{"formula": "Rh3PdAl4", "sg": "P4/mmm", "xc": "r²SCAN", "nearest-neighbour Rh–Al distance [Å]": 2.58, "nearest-neighbour Pd–Al distance [Å]": 2.65}
{"formula": "LaMnAl11O19", "sg": "P63mc", "xc": "r2SCAN+U", "theoretical Eg [eV]": 3.35}
{"formula": "Ir3Sn7", "sg": "Im-3m", "xc": "r²SCAN", "theoretical E_gap with SO coupling [eV]": 0.00}
{"formula": "BaNi", "sg": "P63/mmc", "xc": "r2SCAN+rVV10", "bare Drude plasma energy [eV]": 2.22, "smallest principal value of unscreened ħω_p [eV]": 1.76, "lowest plasmon excitation energy [eV]": 6.66, "solar energy absorption of an opaque layer [%]": 52, "luminous transmittance T_lum for a 10 nm thin film [%]": 32, "width of the photon-energy range with hyperbolic dispersion [eV]": 0.00}
{"formula": "Ca2Pd2Pt4P", "sg": "I4/mmm", "xc": "r²SCAN", "mean Bader charge on calcium atoms [e]": 1.41, "mean Bader charge on palladium atoms [e]": -0.28, "mean Bader charge on platinum atoms [e]": -0.64, "mean Bader charge on phosphorus atoms [e]": 0.30}
{"formula": "Yb2Au3Sn2", "sg": "R-3m", "xc": "r²SCAN", "Sn 5s orbital occupancy per atom": 1.3, "band center ε_5s − EF of occupied Sn states [eV]": -7.66, "Sn 5p orbital occupancy per atom": 2.9, "band center ε_5p − EF of occupied Sn states [eV]": -3.05}
{"formula": "In2IrO6", "sg": "P4_2/mnm", "xc": "HSE06", "theoretical Eg [eV]": 1.19}
{"formula": "Zr4AlGe7", "sg": "I-4m2", "xc": "r²SCAN", "V/N [Å3/atom]": 18.1}